DFT results

## rocksalt PbTe (Fm$\bar{3}$m)
PBEsol results
lattice constant a: 6.444 Å
density: 8.311 g/cm³
mean distance to the nearest neighbour: 3.222 Å
shortest distance between two atoms: 3.222 Å
measured: a = 6.46 Å (single crystal, 300 K), density = 8.16 g/cm³ (altaite, 293 K)

## Mo2S3Se (Cm)
r2SCAN+D3(BJ) results
lattice constant a: 12.60 Å
lattice constant b: 3.204 Å
lattice constant c: 5.545 Å
density: 5.502 g/cm³
mean distance to the nearest neighbour: 2.419 Å
β of the conventional cell: 98.28 °